Q: What does r²SCAN+U give for tetragonal Sr₁₆Fe₁₆O₄₇ (I4/mmm, #139)?
A: The net magnetic moment μ is 0.8 Bohr magnetons per atom.

Task: estimate the r2SCAN result for tetragonal Mg₄Cu (I4/m, #87).
Answer: strain at ultimate tensile strength (UTS) 11 % and theoretical tensile strength along c 2.96 GPa